First-principles data

formula	case	theory	remark	result
an O vacancy with added NH near the interface of amorphous SiO2 on amorphous InGaZnO4	0.3 Å into the amorphous SiO2 from interface 1	HSE06 hybrid DFT	one site in one model; a metastable level; the passivant doesn't stay bonded at the defect; this method missed its lab check	+1/0 trap level above the valence band edge of amorphous InGaZnO4 1.73 eV
O-site N near the a-Al2O3/a-InGaZnO4 interface	2.7 Å into the amorphous InGaZnO4 from interface 2, at a site bonded to 1 Ga + 2 In + 1 Zn	HISS	one site in one model; a metastable level in HSE06; a nearby site is lower; a lower state of another sort isn't counted; includes a wider rearrangement of the stack; an unsure charge correction; the same calculation in HSE06 missed its lab check	+3/+2 trap level above the valence band edge of amorphous InGaZnO4 1.80 eV